DFT results

Crystal & System & Theory & Remark & Result \\
\hline
polar orthorhombic (Pca21) ZrO2 with Ga on 3.12% of the cation sites and F on 1.56% of the anion sites & stress-free, one quasi-random Zr31GaO63F cell, uniform polarization reversal through the tetragonal structure & HSE06 on r²SCAN+rVV10 geometries & not checked against measurements & transition-state energy for polarization switching, relative to the initial polar state 35.0 meV per formula unit \\
polar orthorhombic (Pca21) Hf0.5Zr0.5O2 with In on 6.25% of the cation sites and Ta on 6.25% of the cation sites & stress-free, one quasi-random Hf14Zr14In2Ta2O64 cell, uniform polarization reversal through the tetragonal structure & r²SCAN+rVV10 & not checked against measurements & transition-state energy for polarization switching, relative to the initial polar state 59.9 meV per formula unit; energy of the polarization-reversed state with respect to the starting state, for a fixed dopant arrangement -1.9 meV per formula unit; P_s = ΔP/2 along the c axis 53.5 μC/cm2 \\